Formula & Space group & System & Functional & Remark & Result \\
\hline
rhombohedral KLaTe2 & R-3m & under uniaxial strain of +3% in the [1-100] direction, other dimensions fixed & MACE-MPA-0 (machine-learned potential) & - & energy relative to the unstrained cell 6.129 meV/atom; uniaxial stress, positive in tension 1.599 GPa \\
cubic zirconium oxide sulfide & P213 & +0.75% uniaxial deformation along [111] & GGA-PBE & - & energy relative to the unstrained cell 0.384 meV/atom; uniaxial stress, positive in tension 1.035 GPa \\
monoclinic Rb2NaAgTi2O6 & C2 & [001], [010] shear strain component = +4.5% & GGA-PBEsol & - & energy relative to the unstrained cell 2.245 meV/atom; shear stress 1.110 GPa \\
natrite (disodium carbonate) & - & biaxial ε_∥ = -0.75%, (001) plane & GGA-PBEsol & - & energy relative to the unstrained cell 0.487 meV/atom; mean in-plane stress, positive in tension -0.879 GPa \\
Pb2ZrTiO6 & Pmm2 & +1.5% biaxial strain in the (010) plane & SevenNet-0 (machine-learned potential) & - & energy relative to the unstrained cell 2.538 meV/atom; mean in-plane stress, positive in tension 1.801 GPa \\
2H delafossite copper indium oxide & - & +3% uniaxial deformation along [0001] & GGA-PBE & - & energy relative to the unstrained cell 8.710 meV/atom; uniaxial stress, positive in tension 6.551 GPa \\
monoclinic ordered In0.5Ga0.5Sb & Cm & biaxial ε_∥ = +2.4%, (100) plane & GGA-PBEsol & - & energy relative to the unstrained cell 10.40 meV/atom; mean in-plane stress, positive in tension 2.187 GPa \\
beta-quartz silicon(IV) oxide & - & -2.4% biaxial (0001) strain at constant perpendicular cell length & non-SCC DFTB (tight binding) & - & energy relative to the unstrained cell 14.34 meV/atom; mean in-plane stress, positive in tension -7.593 GPa \\
monoclinic ordered Sn0.25Ge0.375Si0.375 & Pm & biaxial ε_∥ = -1.2%, (001) plane & GFN1-xTB (tight binding) & - & energy relative to the unstrained cell 2.716 meV/atom; mean in-plane stress, positive in tension -1.466 GPa \\
trigonal ordered Sn0.25Si0.25Ge0.5 & P3m1 & biaxial ε_∥ = +0.8%, (0001) plane & PET-OMat-S (machine-learned potential) & - & energy relative to the unstrained cell 1.166 meV/atom; mean in-plane stress, positive in tension 0.919 GPa \\
tetragonal Na2CaNI & P4/mmm & +3% uniaxial deformation along [100] & PBE0+D4 & doubtful: it includes the strain energy of another functional's geometry & energy relative to the unstrained cell 7.266 meV/atom \\
hexagonal Ru2B3 & P63/mmc & biaxial ε_∥ = +1%, (0001) plane & PET-MAD-S 1.6 (machine-learned potential) & - & energy relative to the unstrained cell 3.560 meV/atom; mean in-plane stress, positive in tension 6.076 GPa \\
rhombohedral NaYAsBr & R3m & biaxial ε_∥ = +2%, (0001) plane & GGA-PBE & - & energy relative to the unstrained cell 5.657 meV/atom; mean in-plane stress, positive in tension 1.512 GPa \\
trigonal ordered Hf0.8Zr0.2Se2 & P-3m1 & biaxial ε_∥ = -0.8%, (0001) plane & rev-vdW-DF2 & - & energy relative to the unstrained cell 1.504 meV/atom; mean in-plane stress, positive in tension -1.118 GPa \\
orthorhombic Cu6GaPb & Pmm2 & -1% uniaxial deformation along [100] & PET-OMat-S (machine-learned potential) & - & energy relative to the unstrained cell 0.455 meV/atom; uniaxial stress, positive in tension -1.002 GPa \\
CoPt2NiGe4 & Pm & -1.6% uniaxial strain along [100] & PET-OMat-S (machine-learned potential) & - & energy relative to the unstrained cell 1.518 meV/atom; uniaxial stress, positive in tension -2.049 GPa \\